Computed values

- orthorhombic BaTi2O5 (#62), (010)-oriented surface, outermost layer BaTi2O5, subsurface BaTi2O5: r²SCAN occupied surface-state energy relative to the VBM 0.30 eV, direction-averaged surface stress (tensile positive) 1.5 N/m
- Sr2Ta2O7 (Cmcm), (100) surface, ending in Sr2Ta2O7 over Sr2Ta2O7: r²SCAN occupied surface-state energy relative to the VBM 0.76 eV, depth of empty surface states below the conduction band minimum 0.79 eV, direction-averaged surface stress (tensile positive) 1.5 N/m
- orthorhombic Ba4TeSe2S (#74), (110)-oriented surface, outermost layer Ba4TeSe2S, subsurface Ba4TeSe2S: r2SCAN+rVV10 occupied surface-state energy relative to the VBM 0.11 eV, direction-averaged surface stress (tensile positive) 0.6 N/m
- M'-YTaO4 (#13), (11-1)-oriented surface, outermost layer O, subsurface 2 O: r²SCAN occupied surface-state energy relative to the VBM 0.26 eV, direction-averaged surface stress (tensile positive) 2.5 N/m
- K2V3O8 fresnoite, (100)-oriented surface, outermost layer K, subsurface O and VO: r2SCAN+U occupied surface-state energy relative to the VBM 0.20 eV, direction-averaged surface stress (tensile positive) 0.9 N/m
- monoclinic YP3O9 (#11), (10-1)-oriented surface, outermost layer 2 O, subsurface 2 O (out of P2O2), O, 2 P (out of P2O2), PO, 2 O and 2 O: r²SCAN occupied surface-state energy relative to the VBM 2.17 eV, depth of empty surface states below the conduction band minimum 1.66 eV, direction-averaged surface stress (tensile positive) 0.1 N/m
- rhombohedral Li16Ta2ON8 (#148), (10-17)-oriented surface, outermost layer N (out of LiTaN2), subsurface Li, a half-occupied layer of Li, a half-occupied layer of Li, N, LiTaN (out of LiTaN2) and 2 Li: r²SCAN occupied surface-state energy relative to the VBM 1.00 eV, depth of empty surface states below the conduction band minimum 1.59 eV, direction-averaged surface stress (tensile positive) 0.1 N/m
- scheelite LuNbO4, (112)-oriented surface, outermost layer O, subsurface 2 O: r²SCAN occupied surface-state energy relative to the VBM 0.25 eV, direction-averaged surface stress (tensile positive) 1.3 N/m
- tetragonal SrLaCrO4 (#107), (110)-oriented surface, outermost layer a half-occupied layer of O, subsurface SrLaCrO2: r2SCAN+U occupied surface-state energy relative to the VBM 0.18 eV, depth of empty surface states below the conduction band minimum 0.24 eV, direction-averaged surface stress (tensile positive) 0.6 N/m
- trigonal Ba2MgH6 (#164), (10-10)-oriented surface, outermost layer BaH, subsurface 2 H: r²SCAN occupied surface-state energy relative to the VBM 0.11 eV, direction-averaged surface stress (tensile positive) 0.3 N/m
- cubic LaInF6 (#225), (100)-oriented surface, outermost layer F, subsurface LaInF4: r²SCAN occupied surface-state energy relative to the VBM 1.26 eV, depth of empty surface states below the conduction band minimum 0.45 eV, direction-averaged surface stress (tensile positive) 0.0 N/m
- K4B10O15(OH)4 (C2/c), (11-1) surface, ending in K over half a plane of K2H2 and O: r²SCAN occupied surface-state energy relative to the VBM 0.98 eV, direction-averaged surface stress (tensile positive) 0.2 N/m